{"compound": "Si(100)-(2×1), with one H on each dimer atom versus methylated amorphous SiO2 (a model of SiOCH), with 2.8 Si-CH3 and 1.4 OH per nm²", "system": "initial uptake of SiH2I2 after the inhibitor (dimethylamino)trimethylsilane (100 Pa; a full layer wherever it stays), precursor at 10 Pa", "method": "transition-state theory on r²SCAN+rVV10 (no better than guessing on published processes)", "remark": "this method missed its lab check on sticking probabilities; first steps on ideal surfaces, not a film's selectivity; one patch of a glass that a learned potential made; the limits are for a further step that takes 1 s or no time; the slab may have a lower form; this approach missed its lab check on selectivity; uptake on H-terminated Si is rough; uptake on SiOCH may be too low", "lower limit of log10 of the uptake rate on H-terminated Si over that on SiOCH (250 °C)": -2.8, "lower limit of log10 of the uptake rate on H-terminated Si over that on SiOCH (400 °C)": -2.0, "lower limit of log10 of the uptake rate on H-terminated Si over that on SiOCH (550 °C)": -1.4, "upper limit of log10 of the uptake rate on H-terminated Si over that on SiOCH (250 °C)": -1.0, "upper limit of log10 of the uptake rate on H-terminated Si over that on SiOCH (400 °C)": -0.5, "upper limit of log10 of the uptake rate on H-terminated Si over that on SiOCH (550 °C)": -0.2}